Measurements on HfC (phase not stated) find a mean surface energy of 2.13 J/m² (1723 K, multiphase equilibrium). Within PET-MAD-S 1.6 (machine-learned potential), the rock salt HfC (001) surface (11.5 Å thick film) is found to have a surface energy of 1.8 J/m2.
the tetragonal Cu2CdGeSe4 (100) surface (8.6 Å thick film) was studied in DFT (PBEsol), where its surface energy equals 0.7 J/m2.
Within PET-OMat-S (machine-learned potential), the (001) surface of FeB-type TiSi in Pnma (9.8 Å film) is found to have a surface energy of 2.3 J/m2.
Within DFT (PBE), the trigonal Te (0001) surface in #152 (6.0 Å thick film) is found to have a surface energy of 0.2 J/m2.
Within PW91, the (10-10) surface of HfSi in P63/mmc (15.9 Å film) is found to have a surface energy of 1.4 J/m2.
Within PBE+U, the rhombohedral ordered Zn0.5Hg0.5Te (11-20) surface in #160 (6.8 Å thick film) (remark: doubtful: it includes the strain energy of another functional's geometry) is found to have a surface energy of 0.2 J/m2.
the rhombohedral ordered ZnSe0.5Te0.5 (11-20) surface in #160 (8.3 Å thick film) was studied in r2SCAN meta-GGA, where its surface energy equals 0.3 J/m2.
Within MACE-MPA-0 (machine-learned potential), the (100) face of tetragonal silver indium aluminum selenide (Ag2InAlSe4) in #82 (15.0 Å thick film) is found to have a surface energy of 0.5 J/m2.
Within DFT (PBE), the rhombohedral Ga2NAs (11-20) surface in #160 (7.3 Å thick film) is found to have a surface energy of 0.2 J/m2.
Within PET-MAD-S 1.6 (machine-learned potential), the B2 TiZn (110) surface (6.6 Å thick film) is found to have a surface energy of 2.0 J/m2.
The (10-10) face of trigonal manganese niobium phosphide (MnNbP2) in #164 (5.6 Å thick film) was studied in DFT (PBEsol), where its surface energy equals 1.8 J/m2.
Within DFT (PBEsol), the (10-10) face of trigonal hafnium tantalum carbide (HfTa2C3) in #164 (11.0 Å thick film) is found to have a surface energy of 4.1 J/m2.
Within DFT-LDA, the (10-10) surface of TiSiC2 in P63mc (13.8 Å film) (remark: doubtful: it includes the strain energy of another functional's geometry) is found to have a surface energy of 2.1 J/m2.
The (110) face of cubic Ru2FePb intermetallic in #225 (11.0 Å thick film) was studied in r2SCAN meta-GGA (remark: doubtful), where its surface energy equals 1.6 J/m2.
As measured, the (110) surface of GaP (F-43m) has a surface energy of 1.9 J/m² (zinc-blende, (110) face). Within PBE+D3(BJ), the (110) face of gallium phosphide (GaP) (3.9 Å thick film) is found to have a surface energy of 0.8 J/m2.
The (110) surface of PdAu in P4/nmm (8.1 Å film) was studied in DFT (PBEsol) (remark: doubtful: it includes the strain energy of another functional's geometry), where its surface energy equals 1.6 J/m2.